* a-GaZnO (Ga:Zn = 1:2), O atom (bonded to 2 Ga and 1 Zn; 3.77 Å from the defect) at an O vacancy (charge +2; the missing O was bonded to 1 Ga and 3 Zn; nearest metals Zn at 2.3 Å, Zn at 2.4 Å, Zn at 2.7 Å, Ga at 3.0 Å and Ga at 3.5 Å): r2SCAN (remark: such values missed their lab check; a learned potential made the glass) ¹⁷O quadrupole coupling constant (C_Q) 5.24 MHz, electric-field-gradient (EFG) asymmetry η 0.82